Computed values

crystal; symmetry; theory; atomic volume [A^3/atom]
Na2AgTaTe4 (sodium silver tantalum telluride); No. 111; r²SCAN+rVV10; 44
CuScSe2 (copper scandium selenide); No. 156; DFT-r2SCAN; 21
BaSrCu4O8 (barium strontium copper oxide); No. 65; DFT-r2SCAN; 15
ScTiFe3Si; P63mc; DFT-r2SCAN; 14
SrAc2S4 (strontium actinium sulfide); No. 9; DFT-r2SCAN; 26
Be2VN3; Cmc21; DFT-r2SCAN; 9
intermetallic Tb2Pd7Au7; No. 111; DFT-r2SCAN; 17
NaBaAu3Sb2 (sodium barium gold antimonide); No. 166; r²SCAN+rVV10; 28
Th2UO6; P-3m1; r²SCAN+U; 14
thallium sesquichloride; No. 148; r²SCAN+rVV10; 31
intermetallic Ba2Pd3Zn14; No. 160; DFT-r2SCAN; 17
Y2ScAlO6 (yttrium scandium aluminum oxide); No. 14; DFT-PBE; 11